First-principles data

r2SCAN+rVV10 gives tetragonal TiW8 (I4/mmm, no. 139) (remark: doubtful: it includes the strain energy of another functional's geometry) a formation energy from the elements of -0.06 eV atom⁻¹.
DFT-PBEsol predicts that the (11-20) surface of hexagonal ZrNiCuAl (P-6m2, no. 187) (t_film = 10.3 Å) has an electronic DOS in a window of about ±0.2 eV centered on the Fermi energy of 0.736 states/eV per atom.
PET-OMat-S (machine-learned potential) gives monoclinic MgHg7S2Te6 (Pm, no. 6) a modulus of rigidity (Hill average) of 11.49 GPa, an E_VRH of 30.33 GPa, a maximum phonon frequency at Γ (simulation cell) of 313.5 cm^-1, a Poisson's ratio (Voigt–Reuss–Hill average) of 0.320, a polycrystalline longitudinal elastic wave velocity vl of 2.533 km s⁻¹ and a transverse sound velocity vt of the polycrystalline aggregate of 1.302 km s⁻¹.
DFT-PBEsol predicts that monoclinic Mg3InLa2PtLi (Cm, no. 8) has a formation energy from the elements of -0.41 eV atom⁻¹.
optB88-vdW gives the (010) surface of orthorhombic Li5NBr2 (Immm, no. 71) (t_film = 14.9 Å) an ionization energy of 3.35 eV.
DFT (LDA) predicts that Se substituting for N (site 1 of 4) in Sr2TaN3 (C2/c) (1 in 12) (remark: doubtful: it includes the strain energy of another functional's geometry) has a substitution energy of 2.23 eV.
SevenNet-l3i5 (machine-learned potential) gives the (100) surface of MgAg2GeTe4 (I-42m) (12.7 Å film) a surface formation energy of 0.28 J m-2.
OFR2 gives the (001) surface of orthorhombic VNiGe (Pnma, no. 62) (t_film = 10.5 Å) (remark: doubtful: it includes the strain energy of another functional's geometry) a surface formation energy of 2.16 J m-2.
DFT (r2SCAN) predicts that a neutral Ca vacancy in CaNi2P2O8 (R-3) (52-atom cell) has a total magnetic moment per cell of 2 Bohr magnetons and a max. atomic spin moment ms of 1.788 Bohr magnetons.
DFT (r2SCAN) predicts that Sn5CdTe3Se3 (P1) (remark: doubtful: the cell and its end members may not have kept one structure) has a ΔE_mix vs. C2/m Sn5CdSe6 and C2/m Sn5CdTe6 of 4.403 meV/atom.
DFT-PBEsol gives Ni5Ag3 (Fmmm) a theoretical density of 10.08 g cm⁻³, an average nearest-neighbor distance ⟨dNN⟩ of 2.531 Å, an a-axis length of 5.265 Å, a cell parameter along the b axis of 7.297 Å, a c lattice constant of 10.58 Å and a mean Ni–neighbor distance (12 nearest neighbors) of 2.613 Å.
hybrid DFT (HSE06) gives S_Se (site 2 of 3) in monoclinic Y6BiSe5 (C2/m, no. 12) (on 1 of 15 sublattice sites) an electronic DOS in a window of about ±0.4 eV centered on the Fermi energy of 0.387 states/eV per atom.
DFT (r2SCAN) predicts that Zn2SnSiN4 (Pmn21) has an a-axis length of 6.348 Å, a cell parameter along the b axis of 5.623 Å and a c lattice constant of 5.256 Å.
PBEsol+D3(BJ) gives Zn4P2BrCl (I-4) an effective mass of electrons of 0.17 m0.
PET-OMat-S+D3(BJ) (machine-learned potential) predicts that the (11-20) surface of trigonal Al4P3As (P3m1, no. 156) (t_film = 3.9 Å) has a surface formation energy of 0.89 J m-2.
mBEEF gives neutral V_Ga (site 1 of 2) in orthorhombic Ga3AlP2Sb2 (Cmm2, no. 35) (32-atom simulation cell, with respect to the elemental phases) (remark: doubtful: it includes the strain energy of another functional's geometry) a defect formation energy of 2.73 eV.
r2SCAN+rVV10 gives Ir_V in monoclinic LaVO4 (on 1 of 4 sublattice sites) a calculated ε(lowest unoccupied) − ε(highest occupied) of 1.378 eV.
MS-PBEl predicts that Ta_Hf in trigonal HfNiAuAl (P-3m1, no. 164) (on 1 of 8 sublattice sites) (remark: doubtful: it includes the strain energy of another functional's geometry) has a substitution energy of 1.32 eV.
DFT-PBEsol predicts that Zn_Au in a sheet of Au2BrI (x_Zn = 25%) (remark: doubtful) has a vacuum work function of 4.67 eV.
DFT-PBEsol gives Li substituting for Cu in CuAl7 (P4/mmm) (1 in 4) (remark: doubtful) an electronic DOS in a window of about ±0.4 eV centered on the Fermi energy of 0.355 states/eV per atom.
DFT-PBEsol predicts that the (010) surface of orthorhombic MnCoAlB2 (Amm2, no. 38) (t_film = 10.1 Å) has a vacuum work function of 4.89 eV.
DFT-PBEsol predicts that monoclinic Ru3Pd4 (C2/m, no. 12) has a transverse sound velocity vt of the polycrystalline aggregate of 3.170 km s⁻¹ and an elastic Debye temperature θD of 436.9 K.
rVV10 gives a sheet of Hf3TiS8 (R-3m) (2 layers) an ionization energy of 6.40 eV.
hybrid DFT (HSE06) gives the (010) surface of monoclinic LaInO3 (P2_1/m, no. 11) (t_film = 6.1 Å) an electron affinity of 2.12 eV.